Computed values

According to DFT-r2SCAN, Fe₄Ni₁₅Zn in P4/mmm, no. 123 has a J_s of 1.20 T and a spin polarisation at the Fermi level of -44 %.